First-principles data

## ullmannite-type IrSbS, (001) facet, 15.1 Å thick film
HISS results
E_vac − E_VBM: 5.60 eV

## Au5Zn2 (C2/c, monoclinic), (001) facet, 11.0 Å thick film
hybrid DFT (HSE06) results
remark: doubtful: it includes the strain energy of another functional's geometry
E_surf: 0.92 J/m2

## Y4RuIr (C2/c, monoclinic), neutral V(Y) (12-fold site), supercell size: 24 atoms
DFT (LDA) results
DOS near EF (about ±0.4 eV): 0.762 states/eV per atom

## Ba3VO6 (Cmc21, orthorhombic), Cs(Ba) (7-fold site), 16.7% Cs doping
hybrid DFT (HSE06) results
computed gap between the highest occupied and lowest unoccupied levels: 2.315 eV
max. atomic spin moment ms: 0.754 μB